DFT results

monoclinic Pd4SbSc [C2/m, #12] by r2SCAN meta-GGA -> electric field gradient Vzz at Sc 0.69 ×10²¹ V/m², EFG asymmetry (Sc) 0.79, abs(CQ) for Sc 3.66 MHz, max. NQR freq. (Sc) 0.734 MHz, electric field gradient Vzz at Sb -11.2 ×10²¹ V/m², EFG asymmetry (Sb) 0.73
orthorhombic Ge3Li2Lu3 [Cmcm, #63] by r2SCAN meta-GGA -> electric field gradient Vzz at Li -0.05 ×10²¹ V/m², EFG asymmetry (Li) 0.87, abs(CQ) for Li 0.047 MHz, max. NQR freq. (Li) 0.026 MHz
monoclinic AlGa3La3 [C2/m, #12] by r2SCAN meta-GGA -> electric field gradient Vzz at Al 0.38 ×10²¹ V/m², EFG asymmetry (Al) 0.49, abs(CQ) for Al 1.33 MHz, max. NQR freq. (Al) 0.384 MHz
orthorhombic Ca2RhZn [Amm2, #38] by r2SCAN meta-GGA -> electric field gradient Vzz at Rh 1.80 ×10²¹ V/m², EFG asymmetry (Rh) 0.54, electric field gradient Vzz at Zn -6.18 ×10²¹ V/m², EFG asymmetry (Zn) 0.80, abs(CQ) for Zn 18.2 MHz, max. NQR freq. (Zn) 4.99 MHz